formula, symmetry, case, functional, remark, result
Ba2ZnO3, "C2/c, no. 15", "substitutional Au on the Zn site (Au_Zn), 1 out of 4", DFT (r2SCAN), -, net spin moment of the cell 1 μB; largest spin moment on one atom 0.364 μB
chalcopyrite CdGeAs2, -, "substitutional Re on the Ge site (Re_Ge), 1 out of 8", MS0, doubtful, net spin moment of the cell 0.107 μB; largest spin moment on one atom 0.054 μB
CuAuF5, C2/c, "O substituting for F (next to 1 Au), 1 in 20", rVV10, -, net spin moment of the cell 5 μB; largest spin moment on one atom 0.800 μB
powellite (CaMoO4), -, "substitutional Pt on the Mo site (Pt_Mo), 1 out of 4", DFT (r2SCAN), -, net spin moment of the cell 2 μB; largest spin moment on one atom 0.616 μB
V2NbMoTe8, Pmm2, "neutral V vacancy (site 2 of 2), 24-atom cell", hybrid DFT (HSE06), doubtful, net spin moment of the cell 2.475 μB
orthorhombic CuGeO3, -, "substitutional Au on the Ge site (Au_Ge), 1 out of 6", SCAN+rVV10, "not the ground state; doubtful: the cells may be in different spin or electronic states, so their differences needn't come from the stated change", net spin moment of the cell 3.001 μB
monoclinic double perovskite Sr2CoWO6, -, "neutral Co vacancy (V_Co), supercell size: 40 atoms", hybrid DFT (HSE06), doubtful: the result may owe much to the strain of another method's geometry, net spin moment of the cell 7 μB; largest spin moment on one atom 2.987 μB
KNaLaTaO5, P4/nmm, "Mo substituting for Ta, 1 in 4", DFT (r2SCAN), -, net spin moment of the cell 1 μB
H6CoN2Cl2, "Imma, no. 74", "neutral Cl vacancy (V_Cl), supercell size: 44 atoms", WC, "doubtful: the moment doesn't fit the electron count, so bands are partly filled on this k-mesh", net spin moment of the cell 5.403 μB; largest spin moment on one atom 1.892 μB
LiZrMn2Se6, "P-3m1, no. 164", "neutral Zr self-interstitial (Zr_i), supercell size: 30 atoms", HSE12s, -, net spin moment of the cell 24.57 μB; largest spin moment on one atom 4.490 μB
kagome-staircase Ni3V2O8, -, "substitutional Ga on the vanadium site (Ga_V), 1 out of 4", DFT (r2SCAN), -, net spin moment of the cell 10 μB; largest spin moment on one atom 1.616 μB
CuBiMo2O8, "P1, no. 1", "neutral Bi-on-Mo antisite defect (Bi_Mo) (5-fold site), supercell size: 36 atoms", DFT (r2SCAN), doubtful, net spin moment of the cell 1 μB
GeS2, I-42d, "I substituting for S, 1 in 20", DFT (r2SCAN), -, net spin moment of the cell 1 μB; largest spin moment on one atom 0.220 μB
orthorhombic SiS2, "Ibam, no. 72", "substitutional Bi on the S site (Bi_S), 1 out of 32", r2SCAN+D3(BJ), -, net spin moment of the cell 1 μB; largest spin moment on one atom 0.324 μB
CrNi5P, "P4/mmm, no. 123", "substitutional As on the P site (As_P), 1 out of 4", hybrid DFT (HSE06), -, net spin moment of the cell 13.19 μB; largest spin moment on one atom 3.184 μB
Ni5Si, Cmmm, "neutral N interstitial, 36-atom cell", hybrid DFT (HSE06), doubtful, net spin moment of the cell 16.87 μB
double perovskite MgLa2HfO6, -, "substitutional N on the O site (N_O) (site 3 of 3), 4.17% N substitution", DFT (PBEsol), -, net spin moment of the cell 1 μB; largest spin moment on one atom 0.610 μB
KH4MnO2Cl3, "P-1, no. 2", "substitutional F on the O site (F_O) (site 2 of 2), 1 out of 8", DFT (PBEsol), -, net spin moment of the cell 19 μB; largest spin moment on one atom 4.254 μB
GaAs, -, "substitutional Mo on the Ga site (Mo_Ga), 1 out of 16", DFT (r2SCAN), -, net spin moment of the cell 1 μB; largest spin moment on one atom 0.828 μB
Tl2Se3, "P-1, no. 2", "substitutional As on the Se site (As_Se) (site 2 of 2), 1 out of 18", DFT (PBEsol), doubtful, net spin moment of the cell 0.120 μB; largest spin moment on one atom 0.018 μB
Cd7ZnS8, "Amm2, no. 38", "substitutional P on the S site (P_S) (site 1 of 6), 1 out of 16", DFT (PBEsol), doubtful, net spin moment of the cell 0.333 μB; largest spin moment on one atom 0.118 μB
SnWO5, "C2, no. 5", "substitutional In on the Sn site (In_Sn), 1 out of 4", WC, -, net spin moment of the cell 1 μB; largest spin moment on one atom 0.732 μB
K2BaCuN6O12, "Fmmm, no. 69", "neutral N vacancy (V_N) (site 2 of 3), supercell size: 44 atoms", DFT (r2SCAN), -, net spin moment of the cell 3 μB; largest spin moment on one atom 0.552 μB
CaAl2S2Se2, "Cccm, no. 66", "neutral Al vacancy (V_Al), supercell size: 56 atoms", r2SCAN+rVV10, -, net spin moment of the cell 1 μB; largest spin moment on one atom 0.449 μB